Q: What does r2SCAN meta-GGA give for BaPd4Sn12 (Im-3)?
A: The PDOS(EF) of barium 5d orbitals per eV per atom of Ba is 0.34, the PDOS(EF) of palladium 4d orbitals per eV per atom of Pd is 0.096, the PDOS(EF) of tin 5s orbitals per eV per atom of Sn is 0.038 and the PDOS(EF) of tin 5p orbitals per eV per atom of Sn is 0.47.